Formula & Case & Theory & Remark & Result \\
\hline
CH2NH* → CHNH* + H* on θ-CuAl2(101) (Al/Cu-terminated) & - & harmonic transition-state theory on rev-vdW-DF2 & this method missed its lab check on barriers & log₁₀ of the forward rate constant kf (s⁻¹) at 200 °C 3.0; log₁₀ of the forward rate constant kf (s⁻¹) at 300 °C 4.9; log₁₀ of the forward rate constant kf (s⁻¹) at 400 °C 6.2; log10 kb (s⁻¹ per site, unit coverages) at 300 °C 7.1; log10 of the probability of reaction per surface impingement from the gas at 300 °C 0.0 \\
adsorbed Al(CH3)3I → adsorbed Al(CH3)3 + adsorbed I on η2-CuAl(001) with Al/Cu termination, lattice axes labelled so that b < c < a & - & harmonic transition-state theory on r2SCAN+rVV10//rev-vdW-DF2 & the same calculation in rev-vdW-DF2 missed its lab check on barriers; only an estimate, as no saddle converged & log₁₀ of the forward rate constant kf (s⁻¹) at 200 °C 8.6; log₁₀ of the forward rate constant kf (s⁻¹) at 300 °C 9.5; log₁₀ of the forward rate constant kf (s⁻¹) at 400 °C 10.1; log10 kb (s⁻¹ per site, unit coverages) at 300 °C 5.3 \\
the reaction CHNH2* → CNH2* + H* on Si-terminated Mo5Si3(110) & - & harmonic transition-state theory on optB88-vdW//rev-vdW-DF2 & the same calculation in rev-vdW-DF2 missed its lab check on barriers & log₁₀ of the forward rate constant kf (s⁻¹) at 200 °C 8.7; log₁₀ of the forward rate constant kf (s⁻¹) at 300 °C 9.7; log₁₀ of the forward rate constant kf (s⁻¹) at 400 °C 10.4; log10 kb (s⁻¹ per site, unit coverages) at 300 °C 3.7 \\
CH3CH2OH(ads) → CH3CHOH(ads) + H(ads) on Ru(0001) with 1.3 nm⁻² of preadsorbed 1,5-cyclooctadiene & 1.59 nm² cell, cod: 1,5-cyclooctadiene & harmonic transition-state theory on RPBE//rev-vdW-DF2 & the reactant is unbound in this method, so this means little & log₁₀ of the forward rate constant kf (s⁻¹) at 200 °C 3.7; log₁₀ of the forward rate constant kf (s⁻¹) at 300 °C 5.2; log₁₀ of the forward rate constant kf (s⁻¹) at 400 °C 6.3 \\
reaction Ni(CH2CHCH2)(Cp)* → Ni(CH2CHCH)(Cp)* + H* on Si-terminated NiSi2(111) precovered with 7.8 Cl per nm² & cell cross-section 1.15 nm^2 & harmonic transition-state theory on r2SCAN+rVV10//rev-vdW-DF2 & the same calculation in rev-vdW-DF2 missed its lab check on clean surfaces' barriers; the surface itself rearranges; the layer rearranges into a higher form than its reference, and a lower one may exist; may be too fast, as any rise to the separated fragments isn't counted & log₁₀ of the forward rate constant kf (s⁻¹) at 200 °C -10.4; log₁₀ of the forward rate constant kf (s⁻¹) at 300 °C -6.5; log₁₀ of the forward rate constant kf (s⁻¹) at 400 °C -3.7; common logarithm of the reaction probability per surface collision from the gas phase at 300 °C, layer blocking not included -17.5 \\
reaction Ni(dmap)2* → Ni(CH3N(CH3)CH2C(CH3)O)(dmap)* + H* on Al/Ni-terminated NiAl(110) precovered with 1.8 CH3CH(CH2)CH3 per nm² & 1.64 nm² cell, dmap: 1-dimethylamino-2-propoxide & harmonic transition-state theory on optB88-vdW//rev-vdW-DF2 & the same calculation in rev-vdW-DF2 missed its lab check on clean surfaces' barriers; the barrier may be far too high, as the path may not begin at the reactant's lowest pose; may be too fast, as any rise to the separated fragments isn't counted & log₁₀ of the forward rate constant kf (s⁻¹) at 200 °C -3.2; log₁₀ of the forward rate constant kf (s⁻¹) at 300 °C -0.4; log₁₀ of the forward rate constant kf (s⁻¹) at 400 °C 1.6 \\
reaction Ni(CH2CHCH2)(Cp)* → Ni(cyclo[CCHCHCHCH])(CH2CHCH2)* + H* on Ni/Si-terminated NiSi(010) (axes b < a < c) & - & harmonic transition-state theory on RPBE//rev-vdW-DF2 & the barrier may be far too high, as the path may not begin at the reactant's lowest pose & log₁₀ of the forward rate constant kf (s⁻¹) at 200 °C 5.1; log₁₀ of the forward rate constant kf (s⁻¹) at 300 °C 6.6; log₁₀ of the forward rate constant kf (s⁻¹) at 400 °C 7.6; log10 of the probability of reaction per surface impingement from the gas at 300 °C -7.3 \\
the reaction Rh(acac)* + O* → Rh(CH3C(O)CHC(CH2)O)* + OH* on Rh(100) & acac: acetylacetonate & harmonic transition-state theory on r2SCAN+rVV10//rev-vdW-DF2 & the same calculation in rev-vdW-DF2 missed its lab check on barriers & log10 of the forward rate coefficient in s⁻¹ per surface site at 200 °C, for unit coverages of the reactants 1.2; log10 of the forward rate coefficient in s⁻¹ per surface site at 300 °C, for unit coverages of the reactants 3.2; log10 of the forward rate coefficient in s⁻¹ per surface site at 400 °C, for unit coverages of the reactants 4.7; log10 kb (s⁻¹ per site, unit coverages) at 300 °C 0.1 \\
the reaction CO* → C* + O* on Si-terminated ZrSi2(021) (axes c < a < b) & - & harmonic transition-state theory on r2SCAN+rVV10//rev-vdW-DF2 & the same calculation in rev-vdW-DF2 missed its lab check on barriers & log₁₀ of the forward rate constant kf (s⁻¹) at 200 °C 2.3; log₁₀ of the forward rate constant kf (s⁻¹) at 300 °C 3.9; log₁₀ of the forward rate constant kf (s⁻¹) at 400 °C 5.1; log10 kb (s⁻¹ per site, unit coverages) at 300 °C -12.3; log10 of the probability of reaction per surface impingement from the gas at 300 °C -2.3 \\
TaI5(a) → TaI4(a) + I(a) on Si-terminated TaSi2(10-12) predosed to a coverage of 7.9 Cl atoms/nm² & cell cross-section 1.53 nm^2 & harmonic transition-state theory on r2SCAN+rVV10//rev-vdW-DF2 & the same calculation in rev-vdW-DF2 missed its lab check on clean surfaces' barriers; the surface itself rearranges; the layer rearranges into a lower form than its reference; an adsorbed state may be short-lived; counts from the reactant's rearranged layer; the top may be too high, as its layer is in a higher form than the reactant's; may include a further rebuilding of the surface; only an estimate, as no saddle converged; may be too fast, as any rise to the separated fragments isn't counted & log₁₀ of the forward rate constant kf (s⁻¹) at 200 °C 2.7; log₁₀ of the forward rate constant kf (s⁻¹) at 300 °C 4.4; log₁₀ of the forward rate constant kf (s⁻¹) at 400 °C 5.6 \\
reaction Al(CH3)2Cl* → Al(CH3)2* + Cl* on Al-terminated γ-TiAl(110) precovered with 8.8 CH3 per nm² & cell cross-section 1.37 nm^2 & harmonic transition-state theory on r2SCAN+rVV10//rev-vdW-DF2 & the same calculation in rev-vdW-DF2 missed its lab check on clean surfaces' barriers; the surface itself rearranges; the layer rearranges into a lower form than its reference; an adsorbed state may be short-lived; the layer has a lower arrangement that the search missed; the barrier may be too high, as the path starts above the reactants' lowest state; the saddle has no imaginary mode on a rigid slab; counts from the reactant's rearranged layer; the top may be too high, as its layer is in a higher form than the reactant's; the search may have missed a lower arrangement of the layer; may include a further rebuilding of the surface; the layer is metastable; the slab's lower magnetic state isn't used; may be too fast, as any rise to the separated fragments isn't counted & log₁₀ of the forward rate constant kf (s⁻¹) at 200 °C -0.3; log₁₀ of the forward rate constant kf (s⁻¹) at 300 °C 2.0; log₁₀ of the forward rate constant kf (s⁻¹) at 400 °C 3.6 \\
reaction Zr(MeCp)2* → Zr(cyclo[C(CH2)CHCHCHCH])(MeCp)* + H* on Al-terminated D023-ZrAl3(110) & - & harmonic transition-state theory on optB88-vdW//rev-vdW-DF2 & the same calculation in rev-vdW-DF2 missed its lab check on barriers & log₁₀ of the forward rate constant kf (s⁻¹) at 200 °C 0.6; log₁₀ of the forward rate constant kf (s⁻¹) at 300 °C 2.7; log₁₀ of the forward rate constant kf (s⁻¹) at 400 °C 4.2; log10 kb (s⁻¹ per site, unit coverages) at 300 °C 6.2 \\